Simulation summary

Crystal & Case & Functional & Remark & (+1/-1) charge transition level above the VBM of monoclinic HfO2 [eV] \\
\hline
H interstitial near the m-HfO2(001)/a-SiO2 interface & distance to interface 2 = 4.4 Å, in a-SiO2, CN(O) = 1 at q = +1, CN(Si) = 1 at q = -1 & DFT-r2SCAN & one site in one model; its depth differs with its charge; the same calculation in HSE06 missed its lab check & 2.82 \\